{"compound": "Ni in bcc Mo at the Σ = 3 symmetric tilt boundary, GB plane (112), rotation axis [1-10]", "system": "energetically preferred site, 0.73 nm² of boundary area per solute atom", "method": "r²SCAN", "minimum Ni-Mo distance from the solute [Å]": 2.65, "Bader charge on the Ni solute atom [e]": -0.51, "Voronoi volume of the Ni solute [Å³]": 15.4}